First-principles data

- Mn5B2 (space group C2/c): PBEsol+DMFT maximum dynamically screened moment of a d shell in the paramagnetic state 2.226 μB, max. d-shell μ_inst 2.865 μB
- Co3Pt2 (space group P-3m1), -0.75% biaxial strain in the (0001) plane: PBEsol+DMFT maximum dynamically screened moment of a d shell in the paramagnetic state 1.209 μB, max. d-shell μ_inst 1.764 μB, mass enhancement m*/m 2.457
- FeZnPb2O6 (space group R3), under uniaxial strain of -1.5% in the [0001] direction: PBEsol+DMFT maximum dynamically screened moment of a d shell in the paramagnetic state 4.650 μB, max. d-shell μ_inst 4.688 μB
- Co5CuTi6 (space group Cmmm), -2% biaxial strain in the (100) plane: PBEsol+DMFT maximum dynamically screened moment of a d shell in the paramagnetic state 0.409 μB, max. d-shell μ_inst 1.638 μB, mass enhancement m*/m 1.477